Simulation summary

We ran rev-vdW-DF2 on SiH3SiH2 coadsorbed with acac on Ru(10-15) (acac preadsorbed at 1.8 nm⁻²) (1.69 nm² cell, acac: acetylacetonate) (remark: an adsorbate has partly split; an adsorbed state may be short-lived) and found that its shortest Si–Ru bond length between adsorbate and surface is 2.33 Å, its shortest H–Ru bond length between adsorbate and surface is 1.68 Å, its length of the longest Si-H bond within the adsorbed species is 1.88 Å and its intra-adsorbate Si–Si bond length is 2.92 Å.